Calculated properties

HSE06 on r2SCAN geometries gives an O atom (bonded to 3 Ga; 2.65 Å from the defect) at an O vacancy holding one H (charge +1; as H on metal; the missing O was bonded to 4 Ga; nearest metals Ga at 1.8 Å, Ga at 2.1 Å, Ga at 2.2 Å, Ga at 2.3 Å and Ga at 3.4 Å) in Ga2O3 in the amorphous state (remark: such values missed their lab check; a learned potential made the glass) a quadrupole coupling C_Q of ¹⁷O of 4.87 MHz. LAK on r2SCAN geometries predicts that an O atom (bonded to 2 In and 1 Ga; to 1 In and 2 Ga without the defect; 3.01 Å from the defect) at an O vacancy holding one H (charge -1; as H on metal; the missing O was bonded to 3 Ga and 1 Zn; nearest metals Ga at 2.0 Å, Ga at 2.2 Å, Ga at 2.4 Å, Zn at 2.4 Å and Ga at 3.0 Å) in amorphous In-Ga-Zn oxide (In:Ga:Zn = 1:3:2) (remark: such values missed their lab check; a learned potential made the glass; it may ionize in a larger cell; metals trap two of the electrons, and in HSE06 such forms are almost never as stable as charge +1; includes a lasting rearrangement of the glass) has a quadrupole coupling C_Q of ¹⁷O of -2.91 MHz. r²SCAN gives an O atom (bonded to 1 Ga and 2 Zn; 3.35 Å from the defect) at an O vacancy (charge 0; the missing O was bonded to 1 In, 1 Ga and 1 Zn; nearest metals Ga at 1.7 Å, Zn at 1.8 Å, In at 2.4 Å, Zn at 3.2 Å and In at 3.4 Å) in InGaZnO4 in the amorphous state (remark: such values missed their lab check; a learned potential made the glass) a quadrupole coupling C_Q of ¹⁷O of 5.93 MHz and a field-gradient asymmetry η of 0.66. LAK on r2SCAN geometries gives an O atom (bonded to 3 In and 1 Zn; 2.64 Å from the defect) at an O vacancy holding one H (charge +1; as H on metal; the missing O was bonded to 3 In and 1 Ga; nearest metals Ga at 1.8 Å, In at 2.4 Å, In at 2.5 Å, In at 2.5 Å and Ga at 3.6 Å) in amorphous In-Ga-Zn-O (In:Ga:Zn = 2:1:2) (remark: such values missed their lab check; a learned potential made the glass) a quadrupole coupling C_Q of ¹⁷O of -1.79 MHz. LAK on r2SCAN geometries gives an O atom (bonded to 4 In at 2.07 to 2.33 Å) in In2O3 in the amorphous state (quenched structure 1, no defects) (remark: such values missed their lab check; a learned potential made the glass) a quadrupole coupling C_Q of ¹⁷O of -1.90 MHz. HSE06 on r2SCAN geometries gives an O atom (bonded to 2 In, 1 Ga and 1 Zn at 1.90 to 2.53 Å) in amorphous In-Ga-Zn-O (In:Ga:Zn = 4:2:3) (quenched structure 3, no defects) (remark: such values missed their lab check; a learned potential made the glass) a quadrupole coupling C_Q of ¹⁷O of 3.31 MHz. LAK on r2SCAN geometries predicts that an O atom (bonded to 1 In and 2 Ga; 2.63 Å from the defect) at an O vacancy (charge 0; the missing O was bonded to 1 In and 2 Ga; nearest metals Ga at 1.5 Å, In at 1.9 Å, Ga at 2.4 Å, Ga at 2.7 Å and Ga at 3.5 Å) in a-InGaO (In:Ga = 3:1) (remark: such values missed their lab check; a learned potential made the glass) has a quadrupole coupling C_Q of ¹⁷O of 4.73 MHz. r²SCAN predicts that an O atom (bonded to 1 Ga and 3 Zn; 3.96 Å from the defect) at an O vacancy (charge +2; the missing O was bonded to 1 In and 2 Zn; nearest metals Zn at 2.2 Å, Zn at 2.3 Å, In at 2.4 Å, Zn at 3.1 Å and In at 3.1 Å) in amorphous In-Ga-Zn-O (In:Ga:Zn = 2:1:3) (remark: such values missed their lab check; a learned potential made the glass) has a quadrupole coupling C_Q of ¹⁷O of -3.74 MHz and a field-gradient asymmetry η of 0.81. HSE06 on r2SCAN geometries predicts that an O atom (bonded to 3 Zn; 3.87 Å from the defect) at an O vacancy holding two H (charge 0; as two H on metals; the missing O was bonded to 2 Ga and 1 Zn; nearest metals Ga at 1.8 Å, Zn at 1.9 Å, Ga at 2.2 Å, Zn at 3.2 Å and Ga at 3.2 Å) in a-GaZnO (Ga:Zn = 1:1) (remark: such values missed their lab check; a learned potential made the glass) has a quadrupole coupling C_Q of ¹⁷O of 4.75 MHz. r²SCAN predicts that an O atom (bonded to 3 In and 1 Ga; 2.76 Å from the defect) at interstitial H (charge +1; as a hydroxyl; nearest metals Zn at 2.3 Å, In at 2.6 Å, In at 2.7 Å, In at 2.9 Å and In at 2.9 Å) in amorphous In-Ga-Zn-O (In:Ga:Zn = 2:1:1) (remark: such values missed their lab check; a learned potential made the glass) has a quadrupole coupling C_Q of ¹⁷O of -2.35 MHz and a field-gradient asymmetry η of 0.82. LAK on r2SCAN geometries predicts that an O atom (neighbours Zn at 1.92 Å (which has 4 O), In at 2.02 Å (4 O), In at 2.05 Å (5 O); 2.64 Å from the defect) at an O vacancy holding one H (charge +1; as H on metal; the missing O was bonded to 3 In and 1 Zn; nearest metals Zn at 2.1 Å, In at 2.1 Å, In at 2.6 Å, In at 3.1 Å and In at 3.2 Å) in a-InZnO (In:Zn = 1:2) (remark: such values missed their lab check; a learned potential made the glass) has a quadrupole coupling C_Q of ¹⁷O of 4.79 MHz and a field-gradient asymmetry η of 0.20. HSE06 on r2SCAN geometries gives an O atom (bonded to 2 Ga and 1 Zn; 3.98 Å from the defect) at interstitial H (charge +1; as a hydroxyl; nearest metals Zn at 2.3 Å, Ga at 2.4 Å, Zn at 2.6 Å, Zn at 2.8 Å and Ga at 3.1 Å) in a-GaZnO (Ga:Zn = 2:1) (remark: such values missed their lab check; a learned potential made the glass) a quadrupole coupling C_Q of ¹⁷O of 5.75 MHz. HSE06 on r2SCAN geometries predicts that an O atom (bonded to 2 In and 1 Ga; 2.56 Å from the defect) at an O vacancy holding two H (charge +2; as one H on metal and a hydroxyl; the missing O was bonded to 2 In, 1 Ga and 1 Zn; nearest metals In at 2.0 Å, In at 2.2 Å, Ga at 2.2 Å, Zn at 2.9 Å and Ga at 3.4 Å) in amorphous In-Ga-Zn oxide (In:Ga:Zn = 3:1:2) (remark: such values missed their lab check; a learned potential made the glass) has a quadrupole coupling C_Q of ¹⁷O of 5.72 MHz. HSE06 on r2SCAN geometries gives an O atom (bonded to 2 In and 1 Ga; to 3 In and 1 Ga without the defect; 2.72 Å from the defect) at an O vacancy holding one H (charge +1; as H on metal; the missing O was bonded to 1 In and 2 Ga; nearest metals Ga at 1.8 Å, In at 2.3 Å, Ga at 2.7 Å, In at 3.6 Å and In at 3.6 Å) in amorphous In-Ga-Zn-O (In:Ga:Zn = 4:1:1) (remark: such values missed their lab check; a learned potential made the glass; the sign means little, as η is near 1) a quadrupole coupling C_Q of ¹⁷O of -3.52 MHz. LAK on r2SCAN geometries gives an O atom (bonded to 2 In and 1 Zn at 2.02 to 2.11 Å) in amorphous In-Ga-Zn-O (In:Ga:Zn = 2:2:1) (quenched structure 4, no defects) (remark: such values missed their lab check; a learned potential made the glass) a quadrupole coupling C_Q of ¹⁷O of 4.66 MHz. r2SCAN with semicore states gives an O atom (bonded to 3 Ga at 1.86 to 1.97 Å) in amorphous In-Ga oxide (In:Ga = 1:1) (defect-free, quenched sample 2) (remark: such values missed their lab check; a learned potential made the glass) a quadrupole coupling C_Q of ¹⁷O of 4.95 MHz. r2SCAN with semicore states gives an O atom (bonded to 1 In and 2 Ga at 1.81 to 2.32 Å) in a-InGaO (In:Ga = 1:5) (quenched structure 1, no defects) (remark: such values missed their lab check; a learned potential made the glass) a quadrupole coupling C_Q of ¹⁷O of 5.22 MHz. HSE06 on r2SCAN geometries gives an O atom (bonded to 1 Ga and 3 Zn at 1.85 to 2.07 Å) in amorphous In-Ga-Zn oxide (In:Ga:Zn = 1:1:4) (defect-free, quenched sample 1) (remark: such values missed their lab check; a learned potential made the glass) a quadrupole coupling C_Q of ¹⁷O of -2.54 MHz. r²SCAN gives an O atom (bonded to 3 Ga; 3.35 Å from the defect) at an O vacancy (charge +2; the missing O was bonded to 1 Ga and 2 Zn; nearest metals Ga at 2.3 Å, Zn at 2.9 Å, Ga at 2.9 Å, Zn at 2.9 Å and Ga at 3.3 Å) in a-GaZnO (Ga:Zn = 5:1) (remark: such values missed their lab check; a learned potential made the glass) a quadrupole coupling C_Q of ¹⁷O of 5.72 MHz and a field-gradient asymmetry η of 0.78. HSE06 on r2SCAN geometries gives an O atom (bonded to 2 Ga and 1 Zn at 1.85 to 2.00 Å) in a-GaZnO (Ga:Zn = 1:2) (quenched structure 1, no defects) (remark: such values missed their lab check; a learned potential made the glass; the sign means little, as η is near 1) a quadrupole coupling C_Q of ¹⁷O of -5.73 MHz. LAK on r2SCAN geometries predicts that an O atom (bonded to 3 In and 1 Zn; 2.69 Å from the defect) at interstitial H (charge +1; as a hydroxyl; nearest metals Zn at 2.4 Å, In at 2.5 Å, In at 2.8 Å, In at 3.0 Å and In at 3.1 Å) in amorphous In-Ga-Zn oxide (In:Ga:Zn = 5:1:3) (remark: such values missed their lab check; a learned potential made the glass) has a quadrupole coupling C_Q of ¹⁷O of 1.89 MHz. LAK on r2SCAN geometries predicts that an O atom (bonded to 1 In, 1 Ga and 1 Zn at 1.86 to 2.15 Å) in amorphous In-Ga-Zn-O (In:Ga:Zn = 1:2:1) (quenched structure 2, no defects) (remark: such values missed their lab check; a learned potential made the glass) has a quadrupole coupling C_Q of ¹⁷O of 4.62 MHz. HSE06 on r2SCAN geometries predicts that an O atom (bonded to 3 In and 1 Zn; 3.43 Å from the defect) at interstitial H (charge -1; as H on metal; nearest metals In at 1.9 Å, In at 1.9 Å, In at 2.4 Å, Zn at 2.7 Å and In at 3.0 Å) in amorphous In-Ga-Zn-O (In:Ga:Zn = 10:1:1) (remark: such values missed their lab check; a learned potential made the glass; usually not the lowest form at this charge) has a quadrupole coupling C_Q of ¹⁷O of 1.47 MHz. LAK on r2SCAN geometries gives an O atom (bonded to 1 Ga and 3 Zn; 3.37 Å from the defect) at interstitial H (charge -1; as H on metal; nearest metals Zn at 1.6 Å, Zn at 2.7 Å, Zn at 2.8 Å, Zn at 3.0 Å and Zn at 3.2 Å) in amorphous Ga-Zn oxide (Ga:Zn = 1:5) (remark: such values missed their lab check; a learned potential made the glass; usually not the lowest form at this charge; includes a lasting rearrangement of the glass) a quadrupole coupling C_Q of ¹⁷O of -2.61 MHz. HSE06 on r2SCAN geometries gives an O atom (bonded to 2 In and 1 Ga; 3.83 Å from the defect) at interstitial H (charge -1; as a hydroxyl; nearest metals Ga at 2.5 Å, In at 2.7 Å, In at 3.0 Å, In at 3.0 Å and In at 3.3 Å) in amorphous In-Ga-Zn-O (In:Ga:Zn = 3:1:1) (remark: such values missed their lab check; a learned potential made the glass; it may ionize in a larger cell; metals trap two of the electrons, and in HSE06 such forms are almost never as stable as charge +1; includes a lasting rearrangement of the glass) a quadrupole coupling C_Q of ¹⁷O of 3.62 MHz. LAK on r2SCAN geometries gives an O atom (bonded to 1 In, 2 Ga and 1 Zn; to 2 Ga and 2 Zn without the defect; 2.83 Å from the defect) at interstitial H (charge -1; as a hydroxyl; nearest metals Zn at 2.4 Å, Ga at 2.6 Å, Ga at 2.7 Å, Zn at 3.0 Å and Ga at 3.0 Å) in amorphous In-Ga-Zn-O (In:Ga:Zn = 1:1:2) (remark: such values missed their lab check; a learned potential made the glass; metals trap two of the electrons, and in HSE06 such forms are almost never as stable as charge +1) a quadrupole coupling C_Q of ¹⁷O of 3.37 MHz. HSE06 on r2SCAN geometries predicts that an O atom (bonded to 1 In and 2 Ga at 1.90 to 2.15 Å) in a-InGaO (In:Ga = 1:2) (quenched structure 2, no defects) (remark: such values missed their lab check; a learned potential made the glass) has a quadrupole coupling C_Q of ¹⁷O of 3.37 MHz.